Computed values

compound; symmetry; method; carbon 2p occupation number per atom; C 2p-band center vs. VBM (occupied states) [eV]; hydrogen 1s occupation number per atom; H 1s-band center vs. VBM (occupied states) [eV]; nitrogen 2p occupation number per atom; N 2p-band center vs. VBM (occupied states) [eV]
C12H14N2S6; No. 2; r2SCAN+rVV10; 2.7; -5.35; 0.7; -5.16; 3.0; -6.55